Computed values

| compound | symmetry | system | method | remark | mean initial-state In 3d binding energy shift of 6 atoms at 3.3 Å from the defect centre, relative to the pristine crystal [eV] | mean initial-state In 3d binding energy shift of 3 atoms at 3.8 Å from the defect centre, relative to the pristine crystal [eV] |
|---|---|---|---|---|---|---|
| bixbyite In2O3 | Ia-3 | Rh on In's site, charge 0, on the In site with 6 O at 2.18 Å | DFT (r2SCAN) | such values missed their lab check, which had only other elements | -0.04 | 0.03 |